Calculated properties

compound	symmetry	method	result
Y3CuN	Cmcm	DFT-r2SCAN	mean Bader charge (Y) 1.40 e; mean Bader charge (Cu) -2.15 e; mean Bader charge (N) -2.05 e
CaBi2TcO6 (calcium bismuth technetium oxide)	P2_1/c, monoclinic	DFT-r2SCAN	mean Bader charge (Ca) 1.59 e; mean Bader charge (Bi) 1.90 e; mean Bader charge (Tc) 2.09 e; mean Bader charge (O) -1.25 e
RaSr4Cl10 (radium strontium chloride)	R-3m, rhombohedral	r2SCAN+rVV10	mean Bader charge (Ra) 1.65 e; mean Bader charge (Sr) 1.66 e; mean Bader charge (Cl) -0.83 e
HfZr6Zn2 intermetallic	P-1, triclinic	DFT-r2SCAN	mean Bader charge (Hf) -0.17 e; mean Bader charge (Zr) 0.42 e; mean Bader charge (Zn) -1.16 e
Rb2Pt(CO3)2	C2/m, monoclinic	DFT-r2SCAN	mean Bader charge (Rb) 0.89 e; mean Bader charge (Pt) 0.91 e; mean Bader charge (C) 2.32 e; mean Bader charge (O) -1.22 e
Sc2VFe5B2	P4/mbm	DFT-r2SCAN	mean Bader charge (Sc) 1.50 e; mean Bader charge (V) 0.72 e; mean Bader charge (Fe) -0.37 e; mean Bader charge (B) -0.94 e
Ag6AuBi intermetallic	P-6m2, hexagonal	DFT-r2SCAN	mean Bader charge (Ag) 0.04 e; mean Bader charge (Au) -0.41 e; mean Bader charge (Bi) 0.15 e
CoCuAs (cobalt copper arsenide)	P4/nmm, tetragonal	DFT-r2SCAN	mean Bader charge (Co) 0.10 e; mean Bader charge (Cu) 0.28 e; mean Bader charge (As) -0.38 e